Computed values

Within PBEsol, Fe2Co2Ni [R3m] is found to have a density of states N(E) averaged over approximately E_F ± 0.2 eV of 1.183 states/eV per atom, an electron spin polarization in an energy window around E_F of -42.33 %, a G_VRH of 70.95 GPa, a VRH Young's modulus of 190.1 GPa, an elastic tensor component C11 of 312.8 GPa and an elastic tensor component C12 of 144.4 GPa. The (110) surface of Sr3Cu4Al2 [C2/m] (8.0 Å film) was studied in r²SCAN, where its workfunction equals 2.79 eV. Within r²SCAN, Mg2Au3Ag4 (001) [C2/m, no. 12] (8.1-Å-thick slab) is found to have a nearest-neighbor distance averaged over all atoms of 2.770 angstrom, a film thickness t from the outermost nuclear positions of 6.762 angstrom and a shortest nearest-neighbor distance of 2.693 angstrom. Within r²SCAN, Ta5Nb2 (101) [I4/mmm, no. 139] (9.7-Å-thick slab) is found to have a γ_surf of 2.69 J/m². The (100) surface of ZrRuPdGa [I-4m2] (4.2 Å film) was studied in v2-sregTM, where its workfunction equals 3.96 eV. RbAmO2F2 (11-20) [R-3m, no. 166] (6.3-Å-thick slab) was studied in PBEsol, where its nearest-neighbor distance averaged over all atoms equals 2.164 angstrom, its film thickness t from the outermost nuclear positions equals 4.426 angstrom and its shortest nearest-neighbor distance equals 1.812 angstrom. Within r²SCAN, a neutral Y vacancy (next to 12 Ir, 1 Y and 3 Zr) in Y3ZrIr8 [Cm] (36-atom cell, from the pure elements) is found to have an E_form of 3.32 eV. Within rVV10, an ultrathin sheet of titanium monofluoride [R-3m, no. 166] (layer count 1) is found to have a cleaving energy of 0.35 J/m². Within PBEsol+SOC, europium(II) hydride (001) [Pnma, no. 62] (10.4-Å-thick slab) is found to have an electron affinity (EA) of 2.10 eV. Within PBEsol, Sc4GaGeC2 (11-20) [P-6m2, no. 187] (6.5-Å-thick slab) is found to have a calculated VBM–CBM gap of 0.00 eV. A neutral O vacancy defect (Vac_O) (site 1 of 4) in Ba2Ti5O9 [P4/mmm, no. 123] (pure-element reservoirs, 32-atom supercell) was studied in HSE06 (remark: doubtful: it includes the strain energy of another functional's geometry), where its E_form equals 6.93 eV. Within r²SCAN, Ni replacing Ag (Ni_Ag) (next to 6 Al and 3 Y) in YAgAl [P31m, no. 157] (substituted fraction x = 1/9) is found to have a unit-cell edge length a of 7.217 angstrom, a c-axis length of 4.177 angstrom, an average nearest-neighbor distance at the 9-coordinate dopant site of 2.678 angstrom and a ΔV/V (per-atom volumes) of -1.531 %. Within mBEEF, neutral In on the Y site (In_Y) (site 2 of 2) in Y2Sc4InN7 [Imm2, no. 44] (pure-element reservoirs, 28-atom supercell) (remark: doubtful: it includes the strain energy of another functional's geometry) is found to have an E_form of 4.06 eV. The (100) surface of SrCl4 [P-1] (20.3 Å film) was studied in PBEsol, where its γ_surf equals 0.16 J/m². Within PET-OMat-S (machine-learned potential), Co5Pt4Ni4 [I4/m, no. 87] is found to have an elastic tensor component C44 of 126.1 GPa, a Poisson's ratio (Voigt–Reuss–Hill average) of 0.241, a longitudinal sound velocity v_l (polycrystalline) of 4.476 km/s, a polycrystalline shear wave velocity of 2.614 km/s and a Debye temperature from elastic constants of 372.6 K. Within HSE06, a (0001)-oriented film of cobalt (ca. 15 Å thick, outermost cobalt exchanged for copper) is found to have a calculated VBM–CBM gap of 0.00 eV. Within r²SCAN+D3(BJ)-ATM, MgZrRh [P4/nmm, no. 129] is found to have an atomic volume of 17.9 Å³ per atom. Within PET-OMat-S (machine-learned potential), In replacing Ga (In_Ga) in Y2Rh3GaGe4 [P-4m2, no. 115] (substituted fraction x = 1/4) is found to have a substitution energy of 0.41 eV. In2PAs [Pmc21] was studied in HLE17, where its calculated E_g (direct) equals 0.405 eV. The (100) surface of NiCu5 [C2/m] (15.0 Å film) was studied in TASK, where its density of states N(E) averaged over approximately E_F ± 0.2 eV equals 0.405 states/eV per atom. Within PBEsol, a neutral Mg self-interstitial (Mg_i) in Mg3ZnSn2O8 [Imm2, no. 44] (pure-element reservoirs, 28-atom supercell) is found to have an E_form of 1.54 eV. Within HSE06, Al replacing As (Al_As) in Ba4AsSe2 [Cmcm, no. 63] (25% Al doping) is found to have a density of states N(E) averaged over approximately E_F ± 0.4 eV of 0.465 states/eV per atom. Zr2Ti2C3 (001) [C2/m, no. 12] (10.5-Å-thick slab) was studied in WC, where its density of states N(E) averaged over approximately E_F ± 0.2 eV equals 0.691 states/eV per atom. TiB [Pnma] was studied in r²SCAN, where its density of states N(E) averaged over approximately E_F ± 0.4 eV equals 0.493 states/eV per atom.